Calculated properties

With DFT (r2SCAN), we obtain for the yttrium iridium hydride YIrH3 (No. 63) a visible transmittance T_vis at a film thickness of 10 nm of 49 %.
With r2SCAN with HSE06 band edges, we obtain for a Nb-on-Zr substitution (Nb_Zr) in lanthanum zirconium oxide La4Zr3O12 (No. 1) (at (0.72, 0.41, 0.88), Wyckoff 1a) a FWHM at 300 K of the luminescence from hole capture by a centre of charge 0 of 0.68 eV.
Calculations on the calcium iridium silicide CaIrSi3 (No. 107) with DFT (r2SCAN) yield an electric field gradient Vzz at Ir of -8.25 ×10²¹ V/m² and an Ir quadrupolar asymmetry parameter ηQ of 0.00.
Calculations on Ge4Se3Te (No. 160) with r2SCAN+rVV10 yield an rms thermal displacement of Ge atoms parallel to c at 298 K of 0.122 Å, an rms displacement of Ge perpendicular to c at 298 K of 0.117 Å, an rms thermal displacement of Te atoms parallel to c at 298 K of 0.104 Å, an rms displacement of Te perpendicular to c at 298 K of 0.095 Å, an rms thermal displacement of Se atoms parallel to c at 298 K of 0.130 Å and an rms displacement of Se perpendicular to c at 298 K of 0.111 Å.
With DFT (r2SCAN), we obtain for NbO2 (P21/c) an electric field gradient Vzz at Nb of 2.54 ×10²¹ V/m², a Nb quadrupolar asymmetry parameter ηQ of 0.90, a modulus of the niobium nuclear quadrupole coupling e²Qq/h of 19.7 MHz and a highest Nb NQR frequency of 3.05 MHz.
Calculations on the Fe-Ni compound Fe4Ni5 (No. 71) with r2SCAN + SOC yield an orbital contribution to the Fe magnetic moment with spins oriented along the a axis of 0.046 μB and an orbital moment μL of Fe for b-axis magnetisation of 0.048 μB.
With r2SCAN+rVV10 with HSE06 band edges, we obtain for tetragonal BaTe2 (100) covered by trigonal SrMg2Bi2 (10-11) (remark: this method missed its lab check) a valence-band edge of the film above that of the substrate of 0.43 eV and a conduction-band edge of the film above that of the substrate of -0.15 eV.
With DFT (r2SCAN), we obtain for the yttrium iridium boride YIr4B4 (No. 86) an electric field gradient Vzz at Ir of 11.8 ×10²¹ V/m², an Ir quadrupolar asymmetry parameter ηQ of 0.82, a modulus of the iridium nuclear quadrupole coupling e²Qq/h of 233 MHz and a highest Ir NQR frequency of 129 MHz.